DFT results

SiH₃SiHSiH₃ adsorbed on a silicon-terminated C54 TiSi₂(111) surface already carrying 1.7 C₆H₆ per square nanometer, 1.82 nm² cell / rev-vdW-DF2 (remark: this method missed its lab check on clean surfaces; an adsorbate has partly split; the clean surface's cell may differ in width) / weakening of adsorption relative to the clean surface (positive if weaker): -0.08 eV
H₂O on Ru(101̄5) precovered with C7H11 (2,4-dimethylpentadienyl) at 1.2 per nm², 1.69 nm² cell, dmpd: 2,4-dimethylpentadienyl / rev-vdW-DF2 (remark: this method missed its lab check on clean surfaces; the clean surface's cell may differ in width) / weakening of adsorption relative to the clean surface (positive if weaker): 0.03 eV
adsorbed SiH₃SiH₂SiH₂ on CoSi(100) (mixed Co/Si termination, Cl precoverage 8.5 nm⁻²), 1.17 nm² cell / RPBE//rev-vdW-DF2 (remark: the same calculation in rev-vdW-DF2 missed its lab check on clean surfaces; the surface itself rearranges; the layer rearranges into a higher form than its reference, and a lower one may exist; an adsorbate has partly split; an adsorbed state may be short-lived; the clean surface was searched harder than the layer) / weakening of adsorption relative to the clean surface (positive if weaker): 4.00 eV
Al(N(CH3)2)3 adsorbed on Al-terminated θ-CuAl2(001) precovered with 6.6 I per nm², 1.83 nm² cell / RPBE//rev-vdW-DF2 (remark: the same calculation in rev-vdW-DF2 missed its lab check on clean surfaces; it binds differently on the clean surface) / weakening of adsorption relative to the clean surface (positive if weaker): 1.48 eV
HCO adsorbed on Mo(321) precovered with 2.4 (Cp) per nm², 1.67 nm² cell / RPBE//rev-vdW-DF2 (remark: the same calculation in rev-vdW-DF2 missed its lab check on clean surfaces; the layer rearranges into a lower form than its reference; the clean surface's cell may differ in width) / weakening of adsorption relative to the clean surface (positive if weaker): 0.24 eV
Si2H6 adsorbed on Si-terminated Mo3Si(110) precovered with 17.7 F per nm², 1.35 nm² cell / rev-vdW-DF2 (remark: this method missed its lab check on clean surfaces; the surface itself rearranges; it may split as it lands; an adsorbate has partly split; it binds differently on the clean surface) / weakening of adsorption relative to the clean surface (positive if weaker): 1.44 eV
hydrogen adatom on the (211) face of rhodium with a pre-existing adlayer of 1.7 2,4-pentanedionate ligands per nm², 1.78 nm² cell, acac: acetylacetonate / optB88-vdW//rev-vdW-DF2 (remark: the same calculation in rev-vdW-DF2 missed its lab check on clean surfaces; the clean surface's cell may differ in width) / weakening of adsorption relative to the clean surface (positive if weaker): -0.01 eV
Ni(iPr-amd)2 adsorbed on Ni/Si-terminated NiSi(111) precovered with 3.9 I per nm², 1.54 nm² cell, iPr-amd: N,N'-diisopropylacetamidinate / rev-vdW-DF2 (remark: this method missed its lab check on clean surfaces; the clean surface was searched harder than the layer; it binds differently on the clean surface) / weakening of adsorption relative to the clean surface (positive if weaker): 2.14 eV
SiH₂I adsorbed on Si-terminated IrSi(011) (b < a < c) precovered with 8.9 Cl nm⁻², 1.57 nm² cell / optB88-vdW//rev-vdW-DF2 (remark: the same calculation in rev-vdW-DF2 missed its lab check on clean surfaces; an adsorbed state may be short-lived) / weakening of adsorption relative to the clean surface (positive if weaker): 0.45 eV
adsorbed HBr on Al₃Sc(111) (mixed Al/Sc termination, Br precoverage 8.6 nm⁻²), 1.16 nm² cell / RPBE//rev-vdW-DF2 (remark: the same calculation in rev-vdW-DF2 missed its lab check on clean surfaces; an adsorbed state may be short-lived; it binds differently on the clean surface) / weakening of adsorption relative to the clean surface (positive if weaker): 0.11 eV
MoCl5 adsorbed on Si-terminated tetragonal MoSi2(112) precovered with 6.5 CH3 per nm², 1.24 nm² cell / r2SCAN+rVV10//rev-vdW-DF2 (remark: the same calculation in rev-vdW-DF2 missed its lab check on clean surfaces; the surface itself rearranges; includes a transfer of charge that depends on the cell, and is probably overstated; it may split as it lands; an adsorbed state may be short-lived; the layer has a lower arrangement that the search missed; may include a further rebuilding of the surface; it binds differently on the clean surface) / weakening of adsorption relative to the clean surface (positive if weaker): 2.06 eV
SiH3CH3 adsorbed on Si-terminated NbSi2(10-12) precovered with 3.9 N(CH3)2 per nm², 1.53 nm² cell / rev-vdW-DF2 (remark: this method missed its lab check on clean surfaces; an adsorbed state may be short-lived; it binds differently on the clean surface) / weakening of adsorption relative to the clean surface (positive if weaker): 0.55 eV
Pt(CH3)3Cp adsorbed on Si-terminated PtSi(011) (axes b < a < c) precovered with 3.8 CH3 per nm², 1.58 nm² cell / RPBE//rev-vdW-DF2 (remark: the same calculation in rev-vdW-DF2 missed its lab check on clean surfaces; it binds differently on the clean surface) / weakening of adsorption relative to the clean surface (positive if weaker): 0.14 eV
WO₂Cl₂ on the Si-precovered (14.5 atoms nm⁻²), Si-terminated tetragonal WSi₂(112) surface, 1.24 nm² cell / r2SCAN+rVV10//rev-vdW-DF2 (remark: the same calculation in rev-vdW-DF2 missed its lab check on clean surfaces; the surface itself rearranges; it may split as it lands; the search may have missed a lower arrangement of the layer) / weakening of adsorption relative to the clean surface (positive if weaker): 0.84 eV
Ni(CH2CHCH2)Cp adsorbed on Si-terminated NiSi2(111) precovered with 5.2 CH2CHCH2 per nm², 1.15 nm² cell / optB88-vdW//rev-vdW-DF2 (remark: the same calculation in rev-vdW-DF2 missed its lab check on clean surfaces; the search may have missed a lower arrangement of the layer; it binds differently on the clean surface) / weakening of adsorption relative to the clean surface (positive if weaker): 1.04 eV
Ru(CO)4 adsorbed on Al-terminated RuAl(100) precovered with 5.6 CH3 per nm², 1.07 nm² cell / rev-vdW-DF2 (remark: this method missed its lab check on clean surfaces; the layer rearranges into a higher form than its reference, and a lower one may exist; it may split as it lands) / weakening of adsorption relative to the clean surface (positive if weaker): 1.30 eV